HSE03 gives AlN4Sc2Y (P2/m) (remark: doubtful: it includes the strain energy of another functional's geometry) an energy of mixing from YSc3N4 and YAl3N4 in the Cmmm structure of 81.18 meV/atom.